DFT results

Q: What does DFT (PBE) give for a (11-20) slab of InAlAsSb in P3m1 (slab thickness = 13.0 Å)?
A: The electron affinity (EA) is 4.06 eV.

Task: estimate the optB88-vdW result for a nanosheet of SnPtTeSSe2 (remark: doubtful).
Answer: electron affinity (EA) 4.46 eV

Q: What does hybrid DFT (HSE06) give for chromium(III) oxide chloride (CrOCl) in Pmmn?
A: The theoretical widest gap in the density of states around EF is 3.280 eV, the theoretical gap between the highest occupied and lowest unoccupied levels is 3.280 eV and the largest local spin magnetic moment μ_spin is 2.909 Bohr magnetons.
When it is measured, the band gap is 2.8 eV.

Q: What does HSE06@PBE give for a nanosheet of Ge2BiSb3Te8 in Cm (1L)?
A: The theoretical band gap is 0.68 eV.

Q: What does PBE+D3(BJ) give for W4S5Te3 in Cm?
A: The a-axis lattice constant is 26.50 angstrom, the b-axis length is 3.281 angstrom and the cell parameter along the c axis is 5.617 angstrom.

Q: What does PBEsol+U give for a P atom occupying a Te lattice site (site 4 of 5) in Pb4Zn2SeTe5 in Pm (20% P doping) (remark: doubtful)?
A: The net spin magnetization integrated over the cell is 0.058 Bohr magnetons and the largest local spin magnetic moment μ_spin is 0.013 Bohr magnetons.

Task: estimate the PBE+D3(BJ) result for NbW3S3Se5 in Pm.
Answer: a-axis lattice constant 5.661 angstrom, b-axis length 3.270 angstrom, cell parameter along the c axis 12.47 angstrom, ρ_calc 8.169 g/cm^3, mean nearest-neighbour distance 2.464 angstrom and β (conventional cell) 90.55 degrees

Q: What does DFT (r2SCAN) give for the (001) surface of rock-salt MgS in Fm-3m (12.9 Å film)?
A: The ionization potential is 5.75 eV.

Task: estimate the DFT (PBE) result for a (010) slab of PtNiSi2 in Pmn21 (slab thickness = 10.8 Å).
Answer: E_vac − EF 4.86 eV

Q: What does DFT (PBE) give for a Mg atom occupying an Al lattice site in Ag6AlBi in Pmm2 (1 out of 4)?
A: The a-axis lattice constant is 4.753 angstrom, the b-axis length is 6.397 angstrom, the cell parameter along the c axis is 5.091 angstrom, the mean distance between the dopant and its 12 nearest neighbours is 2.994 angstrom and the relative change in volume per atom is 0.346 %.

Q: What does DFT (PBE) give for a C atom occupying a N lattice site (site 1 of 8) in Ge3Si3N8 in Pm (1 out of 16)?
A: The net spin magnetization integrated over the cell is 1 Bohr magnetons and the largest local spin magnetic moment μ_spin is 0.397 Bohr magnetons.

Q: What does MACE-MPA-0 (machine-learned potential) give for Ti3AlO6 in R3?
A: The bulk elastic modulus is 207 GPa.

Q: What does DFT (PBEsol) give for a neutral Ta monovacancy (site 1 of 2) in TaSi2C3 in P3m1 (48-atom host supercell)?
A: The electronic density of states near the Fermi level (within about 0.4 eV) is 0.182 states/eV per atom.

Task: estimate the DFT (PBEsol) result for a neutral Ta monovacancy in TaMoS4 in P-6m2 (relative to the pure elements, supercell of 24 atoms) (remark: doubtful: it includes the strain energy of another functional's geometry).
Answer: E_form 5.51 eV

Q: What does HSE06@PBE give for CsPbBr3 in I4/mcm?
A: The theoretical band gap is 2.51 eV.

Task: estimate the SevenNet-0 (machine-learned potential) result for a neutral Ga monovacancy in GaB3P4 in P-43m (relative to the pure elements, supercell of 32 atoms).
Answer: E_form 0.75 eV